DFT results

Q: What does SevenNet-0 (machine-learned potential) give for the V_Ta× defect in Ta₂WCo₉ [P4/mmm, No. 123] (relative to the pure elements, supercell of 48 atoms)?
A: The energy of formation is 2.70 eV.

Q: What does r2SCAN give for the Cu_Y× defect in Mg₂Y₂Cu [C2/c, No. 15] (relative to the pure elements, supercell of 30 atoms)?
A: The energy of formation is 1.12 eV.

Task: estimate the SOGGA result for a neutral Ag-on-I antisite (site 2 of 2) in AgGaBr2I2 [P1] (30-atom cell, from the pure elements) (remark: doubtful: it includes the strain energy of another functional's geometry).
Answer: energy of formation 2.29 eV

Task: estimate the PBEsol result for the Hᵢ× defect in NbW₆Mo₅ [Immm, No. 71] (relative to the pure elements, supercell of 24 atoms).
Answer: energy of formation 0.42 eV

Q: What does r2SCAN give for the Al_Mo× defect (next to 12 Al) in Mo₂RuAl₅ [P4/mmm, No. 123] (relative to the pure elements, supercell of 32 atoms)?
A: The energy of formation is 1.05 eV.

Task: estimate the LDA result for the V_Al× defect (site 3 of 4) in InAlPSb [Cm, No. 8] (relative to the pure elements, supercell of 32 atoms) (remark: doubtful: it includes the strain energy of another functional's geometry).
Answer: energy of formation 2.75 eV

Task: estimate the PBEsol result for a neutral In vacancy in a sheet of InSb2Te4 (28-atom cell, from the pure elements) (remark: doubtful).
Answer: energy of formation 0.26 eV

Task: estimate the r2SCAN+SOC result for the V_Hg× defect in BaHg₂ [Imma, No. 74] (in the barium-rich limit, using a cell of 24 atoms) (remark: doubtful: it includes the strain energy of another functional's geometry).
Answer: energy of formation 0.15 eV

Q: What does r2SCAN give for the Pd_Ti× defect in TiPdIn [P6₃/mmc, No. 194] (relative to the pure elements, supercell of 36 atoms)?
A: The energy of formation is -0.13 eV.

Task: estimate the r2SCAN result for the Liᵢ× defect in SnGe₃S₂Se₂ [Cm, No. 8] (relative to the pure elements, supercell of 32 atoms) (remark: doubtful: it includes the strain energy of another functional's geometry).
Answer: energy of formation -0.14 eV

Task: estimate the r2SCAN result for the Ca_Al× defect in CaAlF₆ [Fm3̄m, No. 225] (relative to the pure elements, supercell of 32 atoms) (remark: doubtful).
Answer: energy of formation 7.64 eV

Q: What does PET-OMat-S+D3(BJ) (machine-learned potential) give for the V_S× defect (site 2 of 6) in HfSn₃S₆Se₂ [P3m1, No. 156] (relative to the pure elements, supercell of 36 atoms)?
A: The energy of formation is 1.63 eV.

Q: What does PET-MAD-S 1.6 (machine-learned potential) give for a neutral Pd vacancy in PdZn3 [C2/m] (32-atom cell, Pd-rich)?
A: The energy of formation is 1.69 eV.

Task: estimate the r2SCAN result for the V_S× defect (site 4 of 5) in MgZn₅S₅Se [R3m, No. 160] (relative to the pure elements, supercell of 36 atoms).
Answer: energy of formation 4.25 eV

Task: estimate the r2SCAN result for the Al_P× defect in SrAl₂P₂ [P6₃/mmc, No. 194] (relative to the pure elements, supercell of 40 atoms).
Answer: energy of formation 3.73 eV

Q: What does r2SCAN+SOC give for the Al_Zn× defect (12-fold site) in Au₂Zn₂Al [P2/c, No. 13] (relative to the pure elements, supercell of 30 atoms) (remark: doubtful: it includes the strain energy of another functional's geometry)?
A: The energy of formation is -0.45 eV.